1. CoNi₂Si₆ (100) (space group I4/mmm), 7.6 Å film: PW91 (remark: doubtful: it includes the strain energy of another functional's geometry) E_surf 1.39 J m⁻²
2. AlBNAs (112̄0) (space group R3m), 6.5 Å film: PBEsol E_surf 1.22 J m⁻²
3. CdPb (space group R-3m), (11-20) surface, 10.1 Å film: PBEsol E_surf 0.44 J m⁻²
4. ordered Sn₀.₅Si₀.₅O₂ (100) (space group P4̄2₁m), 4.5 Å film: LDA (remark: doubtful: it includes the strain energy of another functional's geometry) E_surf 0.92 J m⁻²
5. hexagonal perovskite CsMgCl₃ (112̄0), 14.9 Å film: AM05 (remark: doubtful: it includes the strain energy of another functional's geometry) E_surf 0.14 J m⁻²
6. Mn₂CuSn (100) (space group Ama2), 4.3 Å film: PBEsol E_surf 1.42 J m⁻²
7. Ba₃Al₃SiGe₂ (101̄0) (space group R32), 4.4 Å film: r2SCAN+D3(BJ) (remark: doubtful: it includes the strain energy of another functional's geometry) E_surf 0.83 J m⁻²
8. NiAs-type CrTe (space group P63/mmc), (10-10) surface, 14.0 Å film: PBE (remark: doubtful: it includes the strain energy of another functional's geometry) E_surf 0.40 J m⁻²
9. Cs₂TeI₆ (111) (space group Fm3̄m), 20.1 Å film: PBEsol E_surf 0.06 J m⁻²
10. ordered Zr₀.₅Hf₀.₅Se₂ (100) (space group I4̄m2), 7.9 Å film: PET-OMAD-S (machine-learned potential) E_surf 0.46 J m⁻²
11. GeSiN2O (space group P21), (001) surface, 9.6 Å film: WC (remark: doubtful: it includes the strain energy of another functional's geometry) E_surf 1.57 J m⁻²
12. LuF₃ (101̄0) (space group P3̄m1), 13.4 Å film: PET-OMAD-S (machine-learned potential) E_surf 0.31 J m⁻²
13. GaAl₂P₃ (010) (space group Imm2), 17.5 Å film: PET-OMAD-S (machine-learned potential) E_surf 1.05 J m⁻²
14. Ba₂YNbO₆ (110) (space group Fm3̄m), 12.0 Å film: PBE E_surf 1.16 J m⁻²
15. CuAu-type NaBi (110), 12.0 Å film: PBE+D3 E_surf 0.47 J m⁻²
16. Sr2PtAgAs2 (space group P-6m2), (11-20) surface, 6.5 Å film: PBEsol E_surf 1.00 J m⁻²